Computed values

HSEsol predicts that the (100) face of tetragonal Zr4NbN4 [I4/m, #87] (14.1 Å slab) has a calculated bandgap energy of 0.00 eV.
HSE06 predicts that the (100) surface of TiNi4Cu3 [I4/mmm] (9.1 Å film) has a mean density of states in a window of roughly ±0.2 eV centred on EF of 0.350 states/eV per atom.
HSE06 predicts that the (110) face of tetragonal Rh3PtAl4 [P4/mmm, #123] (6.2 Å slab) has a workfunction of 4.88 eV.
HSE03 gives the (0001) face of hexagonal HoH3O3 [P6_3/m, #176] (3.5 Å slab) (remark: doubtful: the cells may be in different spin or electronic states, so their differences needn't come from the stated change) a calculated bandgap energy of 5.37 eV.
PET-OMat-S (machine-learned potential) predicts that a neutral v(Sc) center in rhombohedral CaScS2 [R-3m, #166] (28-atom cell, μi = μi(pure element)) has a defect formation enthalpy ΔHf of 1.45 eV.
rVV10 predicts that a nanosheet of monoclinic BiTe2 [C2/m, #12] (3L) has an ionization potential (IP) of 4.65 eV.
MACE-MPA-0 (machine-learned potential) predicts that a neutral v(As) center (site 1 of 2) in rhombohedral La8As4PSe3 [R-3m, #166] (32-atom cell, μi = μi(pure element)) has a defect formation enthalpy ΔHf of 3.63 eV.
PET-OMAD-S (machine-learned potential) predicts that Y5Ru4Ga [P4/mmm] (remark: without LO-TO splitting) has a highest optical phonon frequency at Γ of 219 cm⁻¹.
HSE06 gives the (001) surface of ScPd4Au5 [P-1] (12.1 Å film) a calculated bandgap energy of 0.00 eV.
HSE06 gives the (100) face of tetragonal HfRhPtIn [I-4m2, #119] (6.3 Å slab) a mean density of states in a window of roughly ±0.2 eV centred on EF of 0.622 states/eV per atom.
HSE06 gives the (11-20) face of rhombohedral Zr3N [R-3c, #167] (14.0 Å slab) a workfunction of 3.03 eV.
r2SCAN gives a (110)-oriented film of Sr4Mg3Ag (slab thickness of about 11 Å, indexed in the ordered cell, Sr atoms nearest the surface replaced with Ca) a workfunction of 2.91 eV.
r2SCAN predicts that the (110) face of orthorhombic In2GaAs3 [C222_1, #20] (17.0 Å slab) has an ionization potential (IP) of 4.89 eV.
PET-OMat-S (machine-learned potential) predicts that ScTiSi [P4/nmm] has a C44 of 51.74 GPa and a Poisson's ratio (Voigt–Reuss–Hill average) of 0.280.
HSE06 predicts that a neutral Sc interstitial in NaScPb2O6 [R3] (30-atom cell, from the pure elements) (remark: doubtful: it includes the strain energy of another functional's geometry) has a defect formation enthalpy ΔHf of -5.98 eV.
r2SCAN predicts that a (100)-oriented film of Sc2Au2Zn3 (film thickness ~9 Å, plane indexed on the ordered lattice) has a mean density of states in a window of roughly ±0.2 eV centred on EF of 0.695 states/eV per atom.
r2SCAN gives a (010)-oriented film of Ca2VO4 (slab thickness of about 14 Å, indexed in the ordered cell, Ca atoms nearest the surface replaced with Mg) an ionization potential (IP) of 4.47 eV.
HSE06 gives A15 Cr3Pt [Pm-3n] a mean density of states in a window of roughly ±0.4 eV centred on EF of 1.069 states/eV per atom.
r2SCAN predicts that a neutral Sr vacancy (10-fold site) in Sr3Cr2O8 [C2] (26-atom cell, from the pure elements) (remark: doubtful) has a defect formation enthalpy ΔHf of 5.30 eV.
r2SCAN+SOC predicts that a Zn(Al) center in cubic Cu7Al [Fm-3m, #225] (1 out of 4) has a mean density of states in a window of roughly ±0.4 eV centred on EF of 0.279 states/eV per atom.
HSE06 predicts that the (100) face of tetragonal AgCu [P4/nmm, #129] (7.1 Å slab) has a calculated bandgap energy of 0.00 eV.
GW (G₀W₀@HSE06) predicts that monoclinic Al3GaSi2O10 [Cm, #8] has a calculated bandgap energy of 8.01 eV.
optB86b-vdW gives Ge substituting for Si (next to 6 Fe, 1 Ir and 6 Si) in Fe3IrSi4 [R3] (1 in 16) a mean density of states in a window of roughly ±0.4 eV centred on EF of 0.756 states/eV per atom, a spin polarization near the Fermi level of 2.04 %, a net spin magnetic moment per cell of 5.134 μB and a largest local spin magnetic moment μ_spin of 0.564 μB.
HSE06 predicts that In7P6Sb [P1] has a calculated max. energy gap near EF of 0.796 eV and a calculated energy separation between the highest filled and lowest empty states of 0.796 eV.